Calculated properties

Crystal  Space group  System  Functional  Remark  Result
Rh7Ga  Fm-3m  -  r2SCAN  -  lowest plasmon energy 21.74 eV
InTa(PO4)2(SO4)  Cc, No. 9  Mg_In center, in the growth that favours it most  r2SCAN with HSE06 band edges  further charges may be stable  formation energy for E_F in the middle of the band gap 0.56 eV
intermetallic Mg2Pd3Au2  C2/m, No. 12  -  r2SCAN  -  abs(C_Q) for Au 150 MHz; highest zero-field quadrupole resonance frequency of the Au nuclei 74.9 MHz
Sc4Fe2In5  P2/m  -  r2SCAN with spin–orbit coupling  -  anisotropy constant K 0.12 MJ/m³; anisotropy energy E_ani 0.089 meV per magnetic atom
strontium gold germanide SrAu6Ge  R-3m, No. 166  -  r2SCAN  -  electric field gradient V_zz at Au -16.1 ×10²¹ V/m²; EFG asymmetry (Au) 0.05
intermetallic Y4Cu3In  Pmm2, No. 25  -  r2SCAN  -  magnetic moment on the indium atom -0.01 μB
zinc iron chloride ZnFe2Cl8  C2/m, No. 12  -  r2SCAN with spin–orbit coupling  -  μ_orb of Fe (spins ∥ b) 0.032 μB; μ_orb of Fe (spins ∥ [−0.18 0 1]) 0.031 μB
calcium hafnium zirconium oxide Ca2HfZrO6  P2_1/c, No. 14  N_O center, site 4e at 0.14 0.2 0.44, in the growth that favours it most  r2SCAN with HSE06 band edges  further charges may be stable  formation energy in the +1 charge state with the Fermi level at the valence band maximum 0.66 eV
1L-arsenene/1L-BiClTe  -  -  HSE06 with a spin-orbit shift  -  calculated band gap of BiClTe 1.337 eV; calculated band gap of arsenene 2.117 eV
calcium mercury chloride Ca4HgCl8  C2/m, No. 12  -  r2SCAN+rVV10  -  electric field gradient V_zz at Hg 1.09 ×10²¹ V/m²; EFG asymmetry (Hg) 0.94; abs(C_Q) for Hg 10.2 MHz; highest zero-field quadrupole resonance frequency of the Hg nuclei 5.78 MHz
BiMnIn2S6  P21/m  at 300 K  r2SCAN+rVV10  -  cubic-to-harmonic force ratio in percent at classical thermal displacements 19; percentage contribution of four-phonon processes to the scattering of heat-carrying phonons 9; off-diagonal contribution to lattice thermal conductivity in percent 16
indium titanium chloride InTi2Cl8  C2/m, No. 12  -  r2SCAN+U+rVV10 shifted to the HSE06 gap  -  refractive index n (λ → ∞) 3.57; theoretical maximum power conversion efficiency of a 0.5 μm thick solar cell from direct absorption 0.9 %
C11H16Cl2HgN4  P-1, No. 2  -  r2SCAN+rVV10  -  electric field gradient V_zz at Hg 22.4 ×10²¹ V/m²; EFG asymmetry (Hg) 0.64; abs(C_Q) for Hg 210 MHz; highest zero-field quadrupole resonance frequency of the Hg nuclei 112 MHz
Si channel with an a-TiO2 dielectric  -  -  r2SCAN  a learned potential made the glass; this method failed its lab check  ρ (insulator) 3.211 g/cm³; relative permittivity of the insulating film at optical frequencies 4.547
inverse spinel CoFe2O4  Imma, No. 74  -  revPBE  -  volume 11 Å3/atom
Sb2Te2S  R-3m, No. 166  -  HSE06 with spin–orbit coupling  -  intrinsic thermopower at room temperature with a scattering rate proportional to the density of states -93 uV/K